compound & space group & case & functional & remark & result \\
\hline
LiCuCdGeS4 & I-4 & - & DFT-r2SCAN & - & bulk modulus 57 GPa \\
barium tungsten rhenium oxide Ba2WRe2O12 & P-1 & - & DFT-r2SCAN & - & formation energy -2.41 eV per atom \\
Al2Mg3Si3N8 & P2_1 & - & r²SCAN+rVV10 & - & bulk modulus 194 GPa \\
potassium titanium oxide K2TiO3 & Cc & (100) surface & DFT-r2SCAN & may be polar & surface energy 0.58 J/m² \\
Cd4Te3S & R3m & - & r²SCAN+rVV10 & - & formation energy -0.55 eV per atom \\
barium scandium iridium oxide Ba15Sc16Ir4O45 & C2/m & - & HSEsol & - & net magnetic moment 0.00 μB per atom \\
barium copper silicide BaCuSi & P2_13 & (110) surface & DFT-r2SCAN & - & surface energy 0.72 J/m² \\
MgC2O4 & P2_1/c & N incorporated on the O sublattice & the study of a defect (r²SCAN, against HSE06's band edges) & - & defect's formation energy in mid-gap, under the growth that favours it 3.26 eV \\
CaPtGa4 & Cmcm & - & DFT-r2SCAN & - & formation energy -0.62 eV per atom \\
Li2HgGeO4 & I-42m & - & DFT-HSE06 & - & theoretical band gap 2.63 eV \\
beryllium aluminum tin nitride BeAl2SnN4 & Pmc2_1 & (010) surface & DFT-r2SCAN & - & work function 5.25 eV \\
titanium tantalum niobium carbide Ti2TaNbC4 & R-3m & dilute solid solution of copper & DFT-r2SCAN & - & heat of solution of Cu 2.86 eV; heat of solution of Cu at saturation 2.86 eV; change of volume by one atom of Cu 8.2 Å³; excess of the heat at saturation over that from the element 0.00 eV \\
TiO7N2 (210) & Cmc2_1 & - & r²SCAN+U+rVV10 & - & surface energy 0.17 J/m² \\
Y3NTe3 & Pnma & - & r²SCAN+rVV10 & - & volume 27.4 Å³ per atom \\
dysprosium ruthenium beryllium silicide Dy2Ru2BeSi3 & Amm2 & - & DFT-r2SCAN & 4f moments left out & net magnetic moment 0.00 μB per atom \\
Bi2Zn2Sb4Te4Se3S4 & P-3m1 & - & r²SCAN+rVV10 & - & net magnetic moment 0.00 μB per atom \\
Mg4TeSe3 & I-42m & - & DFT-HSE06 & - & theoretical least direct gap 3.30 eV; theoretical band gap with spin-orbit coupling 3.11 eV \\
intermetallic CaPd4Al (110) & P4/mmm & - & DFT-r2SCAN & - & work function 3.93 eV \\
chalcopyrite MgGeP2 (116) & - & - & DFT-r2SCAN & may be polar & surface energy 0.89 J/m² \\
intermetallic Ti2IrBe (110) & Fm-3m & slab: large & DFT-r2SCAN & - & adsorption energy of Cl by r2SCAN -2.76 eV; adsorption energy of OH by r2SCAN -2.54 eV \\
intermetallic ScTiPd2 & Fm-3m & - & DFT-r2SCAN & - & volume 16.8 Å³ per atom \\
zirconium aluminum nitride Zr5Al3N & P6_3/mcm & - & DFT-r2SCAN & - & formation energy -0.80 eV per atom \\
LiGe10MoTe8Se4 & P3m1 & - & r²SCAN+rVV10 & - & density 5.99 g/cm³; cohesive energy 3.44 eV/atom \\
LaLuYO3(OH)Se & R-3m & - & optB86b-vdW & - & formation energy -2.98 eV per atom \\